Simulation summary

Compound  Space group  Functional  Formation energy from the elements [eV per atom]
SnTi3N4Cl4  Cmm2  PBE+D3(BJ)  -1.24